{"formula": "VCrAs₂", "sg": "Pmc2₁, #26", "xc": "DFT-r2SCAN", "atomic volume [Å3/atom]": 16}